DFT results

- orthorhombic NaBeBN2 (Ima2, No. 46): DFT (r2SCAN) high-frequency dielectric constant 3.74, lowest zone-centre optical mode frequency 140 cm-1, highest zone-centre vibrational frequency including the LO shift 1435 cm-1, mean polar phonon frequency 255 cm-1
- NaLiB2C2N2H6 (P-3m1): hybrid DFT (HSE06) high-frequency dielectric constant 2.38, lowest zone-centre optical mode frequency -373 cm-1, highest zone-centre vibrational frequency including the LO shift 2536 cm-1
- NaPa3O8 (C2/m): DFT (r2SCAN) high-frequency dielectric constant 5.22
- orthorhombic MgCdGeSe4 (Pnma, No. 62): DFT (r2SCAN) high-frequency dielectric constant 6.88, lowest zone-centre optical mode frequency 31 cm-1, highest zone-centre vibrational frequency including the LO shift 311 cm-1
- orthorhombic NaLi2(BF4)3 (Cmcm, No. 63): DFT (r2SCAN) high-frequency dielectric constant 1.78, frequency of the lowest-lying optical mode 46 cm-1, highest zone-centre vibrational frequency including the LO shift 1199 cm-1, 1/ε∞ − 1/ε_0 0.384
- tetragonal PdP4S5 (P4_2/mnm, No. 136): DFT (r2SCAN) high-frequency dielectric constant 6.46
- double perovskite Ba2LuNbO6: DFT (r2SCAN) high-frequency dielectric constant 4.54, lowest zone-centre optical mode frequency -28 cm-1, highest zone-centre vibrational frequency including the LO shift 805 cm-1
- SrAlHO2 (Ima2): DFT (r2SCAN) high-frequency dielectric constant 3.82, lowest zone-centre optical mode frequency 106 cm-1, highest zone-centre vibrational frequency including the LO shift 1175 cm-1, mean polar phonon frequency 160 cm-1
- alpha-AlF3 (R-3c): DFT (r2SCAN) high-frequency dielectric constant 1.96
- monoclinic SbAsO4 (P2_1/m, No. 11): DFT (r2SCAN) high-frequency dielectric constant 3.76, lowest zone-centre optical mode frequency 37 cm-1, highest zone-centre vibrational frequency including the LO shift 941 cm-1, mean polar phonon frequency 148 cm-1
- Sc2Se3 (R-3): DFT (PBEsol) high-frequency dielectric constant 10.35, lowest zone-centre optical mode frequency 91 cm-1, highest zone-centre vibrational frequency including the LO shift 313 cm-1, max. principal BEC of Sc 7.49 e, refractive index for light polarised along the slowest principal axis 3.25
- Ag2ZnGeS4 (Pmn21): DFT (r2SCAN) high-frequency dielectric constant 6.37